Formula & Symmetry & Case & Method & Result \\
\hline
Ti6N & Cmmm & - & HSE12 & K$_{0}$ 148 GPa \\
CaCu2Ga3 & P6/mmm & - & PBEsol & calculated electronic band gap 0.00 eV \\
InGa2BAs4 & Pmm2 & - & TASK & m$_{h}$* (harmonic average over directions) 0.145 m_e \\
N4 Ti1 W3 & No. 156 & - & AM05 & electronic density of states near the Fermi level (within about 0.2 eV) 0.487 states/eV per atom \\
BeCd2STe2 & P63mc & - & PBEsol & second-order elastic constant C$_{33}$ 111.4 GPa; second-order elastic constant C$_{44}$ 13.35 GPa; Hill-averaged Poisson ratio 0.341; polycrystalline longitudinal sound velocity 3.733 km/s; polycrystalline transverse sound velocity 1.833 km/s; Debye temperature from elastic constants 204.7 K \\
Bi1 In1 O2 Y6 & No. 225 & - & PBEsol & cell volume per atom 21.3 Å^3/atom \\
Ir1 K1 O6 Rb2 & No. 225 & - & HSE06 & calculated electronic band gap 1.42 eV \\
Ge1 Ti3 & No. 63 & - & HSE06 & calculated electronic band gap 0.00 eV \\
Rh & No. 194 & (0001) in-plane biaxial strain of +2%, no out-of-plane cell relaxation & HSE03 & electronic density of states near the Fermi level (within about 0.2 eV) 1.270 states/eV per atom; average band velocity magnitude at E$_{F}$ 4.154 10⁵ m/s \\
Ga1 N5 Sc4 & No. 87 & - & HSE06 & density ρ 4.840 g/cm3; ⟨d$_{NN}$⟩ 2.202 Å; a-axis length 7.012 Å; c 4.460 Å; mean distance d$_{avg}$ of the 6 nearest atoms from the Ga site 2.209 Å \\
Cd2 Cs1 K1 Po2 S1 & No. 8 & (001) in-plane biaxial strain of +3.6% & HSE06 & calculated electronic band gap 1.57 eV \\
w-BN & P63mc & +2.4% uniaxial strain along [11-20], other dimensions held & PET-MAD-S 1.6 (machine-learned potential) & strain energy per atom 9.244 meV atom⁻¹; uniaxial stress (tension positive) 20.28 GPa \\
SrAgZnSi2 & I-4m2 & - & WC & calculated electronic band gap 0.00 eV \\
As1 Bi1 Li6 & No. 187 & - & PBEsol & E$_{f}$ -0.61 eV per atom \\
ZnIn3AsTe4 & P1 & - & HSE06 & calculated electronic band gap 1.45 eV \\
Ag1 C2 Pd1 & No. 194 & constrained to the PdAgO$_{2}$ lattice & r2SCAN+rVV10 & electronic density of states near the Fermi level (within about 0.2 eV) 0.833 states/eV per atom \\